First-principles data

Pt4SSe3Te4 (space group No. 6), neutral Se vacancy (site 2 of 3), 24-atom cell by MS1 → density of states within about 0.4 eV of the Fermi level 0.353 states/eV per atom